Computed values

1. Cu3Ag2Al2 (C2/m): r2SCAN unscreened intraband plasma energy 7.39 eV, minimum Drude plasma frequency over polarization directions 7.15 eV, lowest plasmon frequency 13.33 eV, negative of the ratio of the real to the imaginary part of the permittivity at 633 nm 0.73, solar absorptance at zero transmittance 27 %, visible transmittance T_vis at a film thickness of 10 nm 34 %
2. PmRhH6 (R-3m): HSE06 (remark: 4f levels left out) theoretical Eg 2.12 eV
3. ScZr4 (I4/m): r2SCAN R(450 nm) 51 %, R(550 nm) 53 %, R(633 nm) 57 %, R(650 nm) 58 %
4. C9H13N5O5 (P2_1): r2SCAN+rVV10 C 2p electron count per atom (filled states) 2.4, carbon 2p band centre (filled states only, valence band top at zero) -5.78 eV, H 1s electron count per atom (filled states) 0.6, hydrogen 1s band centre (filled states only, valence band top at zero) -5.97 eV, O 2p electron count per atom (filled states) 4.6, oxygen 2p band centre (filled states only, valence band top at zero) -3.95 eV